Simulation summary

LDA run on cubic MgBa3O4 [Pm-3m] finished: hole effective mass m_h* harmonically averaged over directions = 0.783 mₑ, G_Hill = 45.41 GPa, VRH Young's modulus = 117.0 GPa, highest zone-center phonon frequency of the computed cell = 301.3 1/cm, polycrystalline Poisson's ratio ν (Hill average) = 0.288, polycrystalline longitudinal sound velocity = 5.207 km s⁻¹
SCAN run on tetragonal BiNa3Se4 [I-42m] (remark: doubtful) finished: hole effective mass m_h* harmonically averaged over directions = 1.571 mₑ
r2SCAN run on Sr4PBiO [I4mm] (remark: doubtful) finished: hole effective mass m_h* harmonically averaged over directions = 0.361 mₑ
r2SCAN run on tetragonal ZnBeTe2 [I-42d] finished: hole effective mass m_h* harmonically averaged over directions = 0.275 mₑ
r2SCAN run on orthorhombic Cd3Sn2SSe4 [Imm2] (remark: doubtful) finished: hole effective mass m_h* harmonically averaged over directions = 0.831 mₑ
r2SCAN run on Rb2CaCdAs2 [P-4m2] finished: hole effective mass m_h* harmonically averaged over directions = 0.781 mₑ
r2SCAN run on trigonal AlYO3 [P3m1] finished: hole effective mass m_h* harmonically averaged over directions = 1.335 mₑ
r2SCAN run on Li4CaN2 [I41/amd] finished: hole effective mass m_h* harmonically averaged over directions = 3.214 mₑ
TASK run on orthorhombic Au3Cu3As2 [Fmmm] (remark: doubtful) finished: hole effective mass m_h* harmonically averaged over directions = 0.538 mₑ
SOGGA run on Na4HClBr2 [P2/m] finished: hole effective mass m_h* harmonically averaged over directions = 2.000 mₑ
PBEsol run on tetragonal AlZn2AgSe4 [I-42m] finished: hole effective mass m_h* harmonically averaged over directions = 0.270 mₑ, G_Hill = 23.54 GPa, VRH Young's modulus = 62.87 GPa, second-order elastic constant C11 = 83.95 GPa, second-order elastic constant C12 = 53.46 GPa
PBEsol run on PbMg3SeTe3 [P3m1] (remark: doubtful) finished: hole effective mass m_h* harmonically averaged over directions = 0.703 mₑ